Simulation summary

r2SCAN+rVV10 gives an isolated Co adatom on Ru(0001) (adsorbed without reacting with the surface) (remark: this method missed its lab check) a single-atom adsorption strength relative to the gas-phase atom (higher = more strongly bound) of 4.03 eV.
scalar-relativistic r2SCAN predicts that an isolated pair of neutral S and Sc atoms (lowest electronic state found, relative to the separate atoms) (remark: not checked against measurements) has a V(r = 1.6 Å) of 1.244 eV, a V(r = 1.8 Å) of -3.420 eV and a V(r = 2 Å) of -5.131 eV.
rev-vdW-DF2 gives an adlayer of atomic P on Ru/Si-terminated CsCl-type RuSi(110) (A = 0.97 nm²) (remark: lies above a mixture of thinner and denser layers in rev-vdW-DF2) a work function at a coverage of 12.3 per nm² of 4.73 eV and a mean Bader charge per adsorbate at 12.3 per nm² of -0.23 e.
r2SCAN+rVV10 predicts that wurtzite ZnO alloyed with Na and Al at 16.7% and 16.7% of the cation sites, respectively (zero pressure, one Zn32Na8Al8O48 SQS) has a crystal volume per cation-sublattice site of 23.73 Å^3, a c/a of 1.589 and a mean u parameter of 0.3830.
ωB97M-V//ωB97X-D3(BJ) predicts that ion-pair production in the gas phase (e + ReF6 → ReF5⁺ + F⁻ + e) (remark: not checked against measurements) has a minimum energy thermochemically required for the reaction at 0 K of 10.93 eV.
CCSD(T)//ωB97X-D3(BJ) gives the gas-phase ion-pair formation e⁻ + Si(vinyl)F3 → SiF3⁻ + C2H3⁺ + e⁻ (remark: not checked against measurements) a minimum energy thermochemically required for the reaction at 0 K of 10.88 eV.
PBEsol ΔSCF on r2SCAN+rVV10 geometries gives a B atom (in B2H5; bonded to 3 H and B, and to Si and Co of the surface) of reacted B2H6 (split into B2H5 (on Co and Si) and H (on Co)) on adsorbate-free CoSi2(111) cut to expose an intact Si-Co-Si sandwich layer (coverage = 0.91/nm2) (remark: not checked against measurements; other products may be lower) a ΔBE(B 1s) vs. B bonded to 4 H and B in B2H6(g) after adding Φ of the adsorbate-free surface of -1.89 eV.
LAK on r2SCAN geometries gives an O atom (bonded to 3 Ga; 3.94 Å from the defect) at interstitial H (charge +1; as a hydroxyl; nearest metals Ga at 2.4 Å, Ga at 2.5 Å, In at 2.5 Å, Ga at 2.8 Å and Ga at 2.9 Å) in In-Ga-O in the amorphous phase (In:Ga at. ratio 1:5) (remark: such values missed their lab check; a learned potential made the glass) a ¹⁷O quadrupolar coupling constant C_Q of 5.83 MHz.
r2SCAN+rVV10 gives Ru2 cluster adsorbed on clean ZrN(100) (most stable three-dimensional or standing geometry) (remark: the program warned about an electronic state) a shortest Ru-Ru distance in the cluster of 2.23 angstrom, a shortest distance to a surface N atom of 2.00 angstrom, a qB(cluster) of -1.00 e, a cluster-projected net spin moment, Hirshfeld scheme of 2.7 Bohr magnetons and a binding energy of the cluster to the surface, relative to the free cluster in the same frozen geometry (positive if bound) of 4.78 eV.
optB88-vdW//rev-vdW-DF2 predicts that the reaction N2* → 2 N* on Si-terminated PtSi(011) (axes b < a < c) (remark: the same calculation in rev-vdW-DF2 missed its lab check; a structure isn't fully relaxed; the surface itself rearranges; a much lower path may exist) has a reaction barrier measured from the adsorbed reactant of 3.15 eV and an energy of the activated complex relative to the reactant in the gas phase of 3.00 eV.
PBEsol on r2SCAN+rVV10 geometries predicts that rutile TiO2 with 3 Sc substituting for Ti and 1 Sc interstitial per 16 formula units (stress-free P1 cell, most stable atomic arrangement found, axes from the ideal rutile unit cell (a ≤ b)) (remark: not checked against measurements; the rutile cell can't hold a distortion that may lower it) has an average Born effective charge of Ti along the a axis of 5.19 e, a mean Born effective charge Z*bb of Ti of 5.16 e, a mean Z*cc(Ti) of 6.57 e, an average Born effective charge of Sc along the a axis of 4.43 e, a mean Born effective charge Z*bb of Sc of 4.27 e and a mean Z*cc(Sc) of 4.84 e.
GGA-PBEsol predicts that polar Pca2₁ ZrO2 containing Ni on 3.12% of cation sites together with compensating O-site vacancies on 1.56% of O sites (σ = 0, Zr31NiO63 SQS (one configuration), monodomain, direction 1 = longest axis, direction 3 = +P defined from the fluorite structure) (remark: not checked against measurements) has a stiffness coefficient C11 of 344 GPa, a stiffness coefficient C22 of 360 GPa, a stiffness coefficient C33 of 357 GPa, a stiffness coefficient C23 of 125 GPa, a stiffness coefficient C13 of 111 GPa and a stiffness coefficient C12 of 139 GPa.
B3LYP-D4/C-PCM with no outer waters predicts that [In(CH2N5)(CH3N5)(OH)(H2O)3]+ in aqueous media (octahedral, singlet, ligand bound by 2 ring N, protonated at ring N; ligand, in any protonation state: 5-aminotetrazolate) has a bond distance d(O–H) for the H with the most positive atomic charge of 0.973 angstrom, a zero-point vibrational energy of 542.5 kJ mol⁻¹ and an In coordination number of 6.
r2SCAN with HSE06 band edges + a polaron self-interaction correction gives substitutional Na on the Ti site in tetragonal perovskite BaTiO3 (remark: the perfect host is probably unstable at 0 K; the host's gap is unsure; the carriers probably lie mostly on the host's atoms) a transition level ε(3-/2-) measured from the VBM of 0.42 eV and a transition level ε(3-/2-) measured down from the CBM of 2.88 eV.
r2SCAN+rVV10 predicts that Te-doped monoclinic ZrO2 (P21/c) with 12.5% of cation sites substituted (zero pressure, one Zr28Te4O64 SQS) has a monoclinic β angle of 99.0 degrees and a crystal volume per cation-sublattice site of 35.90 Å^3.
scalar-relativistic PBE0 gives a two-atom system of uncharged N and Nb in free space (ΔE = E_pair − ΣE_atom, lowest electronic state identified) (remark: not checked against measurements) a V(r = 0.15 Å) of 9479.4 eV, a V(r = 0.2 Å) of 5564.9 eV, a V(r = 0.25 Å) of 3562.4 eV, a V(r = 0.3 Å) of 2347.6 eV, a V(r = 0.35 Å) of 1597.4 eV and a V(r = 0.4 Å) of 1122.7 eV.
HISS gives substitutional La on the Hf site paired with an O monovacancy in m-HfO2 (on O bonded to 3 Hf at 2.08 Å on average, magnetization 0 μB per cell at charge -1 and 1 μB per cell at charge -2) (remark: such values missed their lab check) a vertical photoionisation energy for electron release from charge state -2 of 1.20 eV.
r2SCAN-D4//ωB97X-D3(BJ) gives an intermediate of the gas-phase ligand exchange Cu(iPr-amd) + BH3 → CuH + BH2N(C(CH3)(NCH(CH3)2))(CH(CH3)2) (singlet, with both the old and the new bonds; iPr-amd: N,N'-diisopropylacetamidinate) (remark: not checked against measurements) an enthalpy relative to the separated reactants at 298 K of -272.7 kJ mol⁻¹.
r2SCAN+rVV10 predicts that wurtzite AlN with Zn on 8.33% of the cation sites and Si on 8.33% of the cation sites ((0001) film at +3% biaxial strain, one quasi-random Al40Zn4Si4N48 cell, lowest unconstrained path found for polarization reversal in 48 formula units) has a V‡ per cation site of 21.81 Å^3, an axial ratio c/a of the saddle-point configuration of 1.546 and a calculated electronic band gap (at the transition state) of 3.28 eV.
r2SCAN+rVV10 gives the reaction O-H* + O-Mg(C5H5)* → (O)2Mg* + CpH (later ligand exchange; following O-H* + MgCp2 → O-Mg(C5H5)* + CpH; the grafted Mg is bonded to one O and one OH of the surface) on OH-terminated amorphous SiO2 (4.1 OH/nm²) (surface supercell of 1.45 nm²) (remark: not checked against measurements; one patch of a glass that a learned potential made) a ΔE to the non-interacting products (reaction energy) of 1.54 eV, a best-site reaction energy, products separated of 1.45 eV, a pre-desorption reaction energy (to adsorbed products) of 0.19 eV and an E_des (product) of 1.35 eV.
optB88-vdW//rev-vdW-DF2 gives the dissociation of adsorbed SiH3 into adsorbed SiH2 and H on Mo(110) (remark: the same calculation in rev-vdW-DF2 missed its lab check) a reaction barrier measured from the adsorbed reactant of 0.12 eV.
HSE06 ΔSCF on r2SCAN geometries predicts that non-crystalline InGaZnO4 (quenched, defect-free, sample ID 7) (remark: such values missed their lab check; a learned potential made the glass) has a change in the mean O 1s − In 3d binding energy difference relative to crystalline In2O3 of 0.11 eV, a change in the mean core-level separation Eb(O 1s) − Eb(Ga 2p) compared with the β-Ga2O3 crystal of -0.19 eV and a change in the mean O 1s − Zn 2p binding energy difference relative to crystalline ZnO of -0.21 eV.
ωB97M-V//ωB97X-D3(BJ) predicts that the fragmentation pathway [GaBr2I]⁺ → GaBr2 + [I]⁺ (gas phase) (remark: not checked against measurements) has a ΔE_diss(0 K) of 3.27 eV.
optB88-vdW//rev-vdW-DF2 gives CH3N(CH3)CH2CHN(CH)CH3* dissociation to CH3N(CH3)CH2CHN(C)CH3* + H* on the CoAl(110) surface exposing both Al and Co (remark: not checked against measurements) a reaction energy with each species adsorbed separately of -0.38 eV.
RPBE predicts that the surface monovacancy on fcc Cu(100) (larger supercell (175 sites), unreconstructed surface) (remark: not checked against measurements) has a formation energy relative to the bulk of 0.44 eV.
r2SCAN on HSE06 geometries predicts that a vacancy of C in 4H-SiC (P63mc) (4H polytype, charge -1, spin 1/2, on the quasi-cubic site of C, about Cs symmetry, nucleus: C with 4 Si at 1.87 to 1.93 Å, 1.93 Å from the atom with the most spin, mean of 2 alike) has a local spin population from Voronoi analysis of 0.058 electrons.
PBE0-D3(BJ) gives the gas-phase reaction WOF4(PH3) → WOF4 + PH3 (remark: this method missed its lab check) a bond dissociation enthalpy (BDE) at 298 K of 44.3 kJ mol⁻¹ and a molar reaction entropy Δ_rS_m at 298 K and 1 bar of 119 J/(mol K).
PW6B95-D3(BJ)//ωB97X-D3(BJ) gives MoO2Cl2 + N2H4 → MoO2(NH2NH)Cl + HCl (gas-phase protonolysis) (remark: the same calculation in ωB97M-V missed its lab check on transition metals' reaction enthalpies) a H(products) − H(reactants) at 298 K of 14.5 kJ mol⁻¹.
ωB97M-V//ωB97X-D3(BJ) predicts that VCl4 + SiH3 → VCl3 + SiH3Cl (abstraction, gas phase) (remark: this method missed its lab check on transition metals' reaction enthalpies) has a H(products) − H(reactants) at 298 K of -193.5 kJ mol⁻¹, a Gibbs free energy of reaction at 100 °C and 1 bar of -196.5 kJ mol⁻¹, a Gibbs free energy of reaction at 200 °C and 1 bar of -197.0 kJ mol⁻¹, a Gibbs free energy of reaction at 300 °C and 1 bar of -197.5 kJ mol⁻¹ and a Gibbs free energy of reaction at 400 °C and 1 bar of -197.9 kJ mol⁻¹.
a collision-limit estimate on CCSD(T)//PBE0-D3(BJ) predicts that the gas-phase reaction PH2(nPr) → PH2 + nPr (remark: not checked against measurements) has a log10 of an upper bound on the high-pressure rate constant in s⁻¹ at 200 °C of -12.7, a log10 of an upper bound on the high-pressure rate constant in s⁻¹ at 300 °C of -7.1 and a log10 of an upper bound on the high-pressure rate constant in s⁻¹ at 400 °C of -3.2.
PBE0-D3(BJ) gives the gas-phase reaction Al(CH3CH(CH2)CH3)2(EtCp) → Al(EtCp) + CH3CH(CH3)CH2CH2CH(CH3)CH3 (remark: not checked against measurements) a 298 K enthalpy of reaction of 37.1 kJ mol⁻¹ and a ΔrS at 298 K, 1 bar of 173 J/(mol K).
PBE0-D3(BJ)//ωB97X-D3(BJ) predicts that the gas-phase dissociative ionization e⁻ + RuCp(dmpd) → RuCp⁺ + dmpd + 2 e⁻ (dmpd: 2,4-dimethylpentadienyl) (remark: not checked against measurements) has a minimum energy thermochemically required for the reaction at 0 K of 10.78 eV.